compound  space group  case  method  remark  result
Li2ThGeS4  P2/m  -  r2SCAN  -  hole effective mass m_h* harmonically averaged over directions 0.397 m_0; highest zone-center phonon frequency of the computed cell 308.9 cm^-1
wurtzite-kesterite SnZnAg₂S₄  -  -  PBEsol+D3(BJ)  -  calculated VBM–CBM gap 0.6 eV
osmium silver oxide OsAgO₄  #82  -  r2SCAN  doubtful: it relaxed to a cell whose proportions differ from the given one's by over 8%  wavenumber of the lowest-lying optical phonon at the Brillouin zone centre (negative if imaginary) 47.12 cm^-1
gallium vanadium oxide GaVO₄  #12  -  r2SCAN+D3(BJ)  -  hole effective mass m_h* harmonically averaged over directions 2.059 m_0
Sc₂Mn₂Al intermetallic  #71  -  MACE-MPA-0 (machine-learned potential)  -  formation energy per atom -0.2 eV atom⁻¹
ruthenium nickel palladium phosphide Ru₂NiPdP₂  #115  -  vdW-DF-C09  doubtful  density of electronic states g(E) within roughly 0.4 eV on either side of the Fermi level 0.537 states/eV per atom
Pt3B2  R-3c  -  PBEsol+SOC  -  density of electronic states g(E) within roughly 0.2 eV on either side of the Fermi level 0.145 states/eV per atom
niobium arsenide Nb₂As  #139  -  HISS  -  wavenumber of the lowest-lying optical phonon at the Brillouin zone centre (negative if imaginary) 81.92 cm^-1
Ba₂SrCa intermetallic  #99  -  AM05  -  c-axis resistivity–mean free path product 35.07 10⁻¹⁶ Ω m²
Hf₆NiGa₂ intermetallic  #189  -  HSE06  -  calculated VBM–CBM gap 0.0 eV
BaMn₂Sn₂ intermetallic  #139  +1.5% shear strain between [100] and [001]  optB86b-vdW  -  density of electronic states g(E) within roughly 0.2 eV on either side of the Fermi level 0.393 states/eV per atom; maximum site-projected spin moment 3.693 μ_B
Ni₂IrCoW₂Si₆  #42  -  r2SCAN  -  formation energy per atom -0.2 eV atom⁻¹
AgCuSn intermetallic  #38  -  r2SCAN+SOC  -  volume per atom 19 Å3/atom
MnAu4  I4/m  on the lattice of TiAu4  HSE06  without LO-TO splitting  top zone-centre optical mode 173 cm^-1
CdHg4SeS2Te2  Cm  -  r2SCAN  -  average distance d_avg from Se to the 4 nearest atoms 2.692 Å; average distance d_avg from S to the 4 nearest atoms 2.591 Å
rubidium potassium platinum fluoride RbKPtF₆  #149  -  PBEsol  -  K_0 17 GPa
magnesium mercury telluride Mg₃HgTe₄  #215  at 4 GPa  RS-DDH+SOC  -  calculated VBM–CBM gap 2.1 eV
Hf3Te2SeH3I3  Cm  -  r2SCAN  doubtful: it includes the strain energy of another functional's geometry  formation energy per atom -1.0 eV atom⁻¹
CuZn₂Al intermetallic  #119  -  TM  -  formation energy per atom 0.0 eV atom⁻¹
L12 Ir₃Ta  #221  at 8 GPa  HSE06  without LO-TO splitting  top zone-centre optical mode 198 cm^-1
rubidium potassium rhenium oxide RbK₂ReO₄  #82  at 15 GPa  PBEsol  -  static ε_r 6
strontium aluminum oxide Sr₂AlO₄  #139  -  LDA  -  volume per atom 12 Å3/atom
Nb₅Ru intermetallic  #123  -0.8% uniaxial strain along [100]  r2SCAN  -  calculated VBM–CBM gap 0.0 eV
Nb₂MoTaTi₂C₆  #5  -  MN15-L  -  density of electronic states g(E) within roughly 0.4 eV on either side of the Fermi level 0.308 states/eV per atom